compound, symmetry, case, functional, remark, result
trilithium niobate, "P2/c, #13", at 300 K, DFT-r2SCAN, -, median phonon MFP for thermal transport 19 nm; median speed of heat-carrying phonons 4.3 km s⁻¹; median relaxation time of heat-carrying phonons 3.9 ps
CuP4N7, "Pmn21, #31", conduction electrons, HSE06 with spin–orbit coupling, -, absolute Seebeck coefficient S(T = 900 K) at doping level N = 1e+18 cm⁻³ -789 uV/K; absolute Seebeck coefficient S(T = 900 K) at doping level N = 1e+19 cm⁻³ -590 uV/K; absolute Seebeck coefficient S(T = 900 K) at doping level N = 1e+20 cm⁻³ -392 uV/K; absolute Seebeck coefficient S(T = 900 K) at doping level N = 1e+21 cm⁻³ -193 uV/K
CuLaSe2, "P21/c, #14", free holes, r²SCAN with spin–orbit coupling, -, peak τ-scaled power factor σS²/τ at room temperature 4.2 ×10¹⁰ W/(m K² s); peak τ-scaled power factor σS²/τ at 600 K 13 ×10¹⁰ W/(m K² s); peak τ-scaled power factor σS²/τ at 900 K 21 ×10¹⁰ W/(m K² s)
orthorhombic magnesium silicon nitride, -, -, DFT-r2SCAN, -, vibrational Helmholtz free energy at 50 K 99 meV per atom; vibrational Helmholtz free energy at 100 K 98 meV per atom; vibrational Helmholtz free energy at 200 K 95 meV per atom; vibrational Helmholtz free energy at 298 K 86 meV per atom; vibrational Helmholtz free energy at 600 K 31 meV per atom; vibrational Helmholtz free energy at 1000 K -94 meV per atom
VMgSiO5, "P1, #1", -, r²SCAN+U and HSE06, -, ν of the strongest IR band 700 cm⁻¹; band strength A of the most intense IR absorption 1492 km/mol; total integrated IR intensity 8567 km/mol; largest ωLO among the polar modes 1049 cm⁻¹
TiAl2MgO6, "R3, #146", -, DFT-r2SCAN, signs depend on the cell's orientation, piezoelectric tensor component e11 -0.55 C/m²; piezoelectric tensor component e14 0.32 C/m²; piezoelectric tensor component e15 -0.24 C/m²; piezoelectric tensor component e22 -0.08 C/m²; piezoelectric tensor component e31 0.09 C/m²; piezoelectric tensor component e33 0.73 C/m²
WCa2O5, "C2, #5", free holes, HSE06 with spin–orbit coupling, -, absolute Seebeck coefficient S(T = 300 K) at doping level N = 1e+18 cm⁻³ 679 uV/K; absolute Seebeck coefficient S(T = 300 K) at doping level N = 1e+19 cm⁻³ 481 uV/K; absolute Seebeck coefficient S(T = 300 K) at doping level N = 1e+20 cm⁻³ 286 uV/K; absolute Seebeck coefficient S(T = 300 K) at doping level N = 1e+21 cm⁻³ 121 uV/K
LaRbSeS, "R3m, #160", -, r²SCAN+rVV10, -, average on-site force constant of Rb 34 N/m; average on-site force constant of La 119 N/m; average on-site force constant of Se 75 N/m; average on-site force constant of S 72 N/m
Sr3BO3P, "P63/mmc, #194", conduction electrons, r²SCAN with spin–orbit coupling, -, absolute Seebeck coefficient S(T = 900 K) at doping level N = 1e+18 cm⁻³ -737 uV/K; absolute Seebeck coefficient S(T = 900 K) at doping level N = 1e+19 cm⁻³ -540 uV/K; absolute Seebeck coefficient S(T = 900 K) at doping level N = 1e+20 cm⁻³ -349 uV/K; absolute Seebeck coefficient S(T = 900 K) at doping level N = 1e+21 cm⁻³ -181 uV/K
NbLi2O3, "C2/m, #12", -, r²SCAN with spin–orbit coupling, "The undoped crystal's own electrons and holes change the coefficient by 10 μV/K or more up to 10¹⁸ per cm³ at 600 K and up to 10¹⁹ at 900 K, and the second set's often at heavier doping and lower temperature too. Those values hang on the gap, and on giving electrons and holes the same relaxation time. r2SCAN usually makes a gap too narrow. HSE06 gives these bands a gap of 1.64 eV", undoped electrical conductivity over relaxation time at 600 K 0.0053 ×10¹⁸ per Ω m s; undoped electrical conductivity over relaxation time at 900 K 0.11 ×10¹⁸ per Ω m s
InBa2AsS5, "Cmc21, #36", -, r²SCAN with spin–orbit coupling, -, undoped electrical conductivity over relaxation time at 900 K 0.00095 ×10¹⁸ per Ω m s
lutetium disilicate, "P21/c, #14", -, DFT-r2SCAN, -, vibrational Helmholtz free energy at 50 K 83 meV per atom; vibrational Helmholtz free energy at 100 K 82 meV per atom; vibrational Helmholtz free energy at 200 K 73 meV per atom; vibrational Helmholtz free energy at 298 K 59 meV per atom; vibrational Helmholtz free energy at 600 K -20 meV per atom; vibrational Helmholtz free energy at 1000 K -176 meV per atom
GdOs2B2, Fddd, -, DFT-PBEsol, -, electrical resistivity at 300 K 60 uOhm cm
Cd3MgTe4, "I-42m, #121", -, r²SCAN+rVV10, -, largest phonon frequency in the Brillouin zone 264 cm⁻¹; frequency of the highest longitudinal optical (LO) mode at the Γ point 264 cm⁻¹; mean phonon frequency 116 cm⁻¹; Debye temperature from the mean phonon frequency 223 K; maximum phonon gap width Δω_max 86 cm⁻¹; zero-point energy 21.6 meV per atom
Cu2CdGeTe2S2, Fmm2, -, r²SCAN with spin–orbit coupling, "The undoped crystal's own electrons and holes change the coefficient by 10 μV/K or more up to 10¹⁸ per cm³ at 300 K, up to 10¹⁹ at 600 K and up to 10²⁰ at 900 K, and the second set's often at heavier doping and lower temperature too. Those values, of which some even have their sign reversed, hang on the gap, and on giving electrons and holes the same relaxation time. r2SCAN usually makes a gap too narrow. HSE06 gives these bands a gap of 0.72 eV", intrinsic c-axis thermopower at room temperature -269 uV/K; intrinsic c-axis thermopower at 600 K -178 uV/K; intrinsic c-axis thermopower at 900 K -148 uV/K
IrMnSrO6, "P312, #149", -, r²SCAN+U, -, Sr c-axis RMS displacement at 298 K 0.075 angstrom; √⟨u_⊥c²⟩ of Sr at 298 K 0.095 angstrom; Mn c-axis RMS displacement at 298 K 0.080 angstrom; √⟨u_⊥c²⟩ of Mn at 298 K 0.064 angstrom; Ir c-axis RMS displacement at 298 K 0.076 angstrom; √⟨u_⊥c²⟩ of Ir at 298 K 0.060 angstrom